Calculated properties

crystal; space group; functional; average DOS within approximately ±0.4 eV of the Fermi level [states/eV per atom]
Au2Ag2SnBi; I4mm; HSE03; 0.301